Computed values

Formula	Space group	Case	Theory	Remark	Result
NbWS4	P1	neutral W-on-Nb antisite, 36-site supercell, all Δμ = 0 relative to the elemental phases	PET-OMat-S (machine-learned potential)	doubtful: it includes the strain energy of another functional's geometry	ΔEf 0.55 eV
Sc4Pd2AgIn	R-3m	(10-10)-oriented surface, 4.1-Å-thick slab	r2SCAN+rVV10	-	electron work function 3.39 eV
TiWRu3Co3	P4mm	-	optPBE-vdW	-	electronic DOS in a window of about ±0.4 eV centered on the Fermi energy 1.127 states/eV per atom
Ba2BiNbO6	C2/m	-	r2SCAN+rVV10	-	conduction-band effective mass 0.53 m_e